Simulation summary

1. the gas-phase abstraction MoO2F2 + SiH3 → MoO2F + SiH3F: ωB97X-D3(BJ) net atomic charge of Mo in the first product by Hirshfeld partitioning 0.95 e, d(Si–F) of the new bond in the second product 1.61 Å, Si–F Mayer bond order in the second product (new bond) 1.06, q_Hirshfeld(Si) in product 2 0.43 e